{"compound": "NbS", "space_group": "P-6m2", "method": "r²SCAN", "mass that the first step takes up as Al [%]": 2.7}
{"compound": "orthorhombic Ta3B2C", "space_group": "#65", "method": "r²SCAN", "mass that the first step takes up as Al [%]": 20.3}
{"compound": "rhombohedral La2NBr", "space_group": "#166", "method": "r²SCAN+rVV10", "mass that the first step takes up as Al [%]": 2.4}
{"compound": "tetragonal Nb5S4", "space_group": "#87", "method": "r²SCAN", "mass that the first step takes up as Al [%]": 4.6}
{"compound": "hexagonal La5Si3Br", "space_group": "#193", "method": "r²SCAN+rVV10", "mass that the first step takes up as Al [%]": 1.6}
{"compound": "rhombohedral La2H4Br", "space_group": "#166", "method": "r²SCAN+rVV10", "mass that the first step takes up as Al [%]": 2.6}
{"compound": "Nb2SiS", "space_group": "Pmm2", "method": "r²SCAN", "mass that the first step takes up as Al [%]": 2.2}
{"compound": "Y5C2Te3", "space_group": "P-6m2", "system": "species: Al, start: crystal", "method": "r²SCAN+rVV10", "mass that the first step takes up as Al [%]": 1.6}